GGA-PBEsol run on HfMoNiGa5 (Pmm2) finished: formation enthalpy = -0.30 eV per atom